Compound; Method; Remark; Eb of the adatom relative to the free atom (negative = bound) [eV]
single Mo adatom on Ru(0001) with 0.25 ML Ge substituted into the top layer; r²SCAN+rVV10; "this method missed its lab check on metal adatoms; the slab's magnetism may be an artefact; the added element's arrangement is assumed"; -4.248
lone cobalt adatom on a pseudomorphic Ta monolayer film on Mo(110); RPBE; "the same calculation in r2SCAN+rVV10 missed its lab check on metal adatoms; functionals disagree on its spin; the added element's arrangement is assumed"; -4.197
single Cu adatom on Co(0001) with 0.25 ML Sn substituted into the top layer; RPBE; "the same calculation in r2SCAN+rVV10 missed its lab check on metal adatoms; the added element's arrangement is assumed"; -2.380
single Mo adatom on W(110) with 0.25 ML In substituted into the top layer; DFT (PBEsol); "the same calculation in r2SCAN+rVV10 missed its lab check on metal adatoms; the added element's arrangement is assumed"; -5.863
single W adatom on Cu(111) with 0.25 ML In substituted into the top layer; RPBE; "the same calculation in r2SCAN+rVV10 missed its lab check on metal adatoms; the adatom is metastable, as it's lower once it enters or rearranges the surface; functionals disagree on its spin; the added element's arrangement is assumed"; -3.253
single Rh self-adatom on Rh(111) under 3% biaxial compression; r²SCAN+rVV10; "this method missed its lab check on metal adatoms; the program warned about an electronic state; the slab's magnetism may be an artefact"; -4.167
a single Nb adatom on bare TiN(111), ending in Ti; RPBE; "the same calculation in r2SCAN+rVV10 missed its lab check on metal adatoms; the program warned about an electronic state; the slab's magnetism may be an artefact"; -5.009
lone molybdenum adatom on a pseudomorphic Cu monolayer film on Ir(111); r²SCAN+rVV10; "this method missed its lab check on metal adatoms; the adatom is metastable, as it's lower once it enters or rearranges the surface; it's partly embedded in the top layer; the added element's arrangement is assumed"; -3.390
single Mo adatom on monolayer WSe2; HSE06+D3(BJ)//r²SCAN+rVV10; the same calculation in r2SCAN+rVV10 missed its lab check on metal adatoms; -1.010
single Ru atom adsorbed on a pseudomorphic W bilayer on Ta(110); RPBE; "the same calculation in r2SCAN+rVV10 missed its lab check on metal adatoms; the added element's arrangement is assumed"; -5.997
single N adatom on the Pt(111) surface; r²SCAN+rVV10; "not checked against measurements; the program warned about an electronic state"; -4.624
S/graphene (single adatom); r²SCAN+rVV10; not checked against measurements; -0.535